DFT results

We ran rev-vdW-DF2 on Al(N(CH3)2)2 adsorbed on Al-terminated θ-CuAl2(001) precovered with 13.7 O per nm² (slab area 1.46 × 10⁻¹⁴ cm² per cell) (remark: the surface itself rearranges; the layer rearranges into a lower form than its reference; may include a further rebuilding of the surface) and found that its adsorption-induced work function change is -0.41 eV.

When atomic O on O-precovered Rh(211) (16.9 O/nm²) (slab area 1.07 × 10⁻¹⁴ cm² per cell) is calculated with rev-vdW-DF2 (remark: the surface itself rearranges; an adsorbed state may be short-lived; the layer has a lower arrangement that the search missed; may include a further rebuilding of the surface; the layer is metastable), the adsorption-induced work function change is -0.38 eV.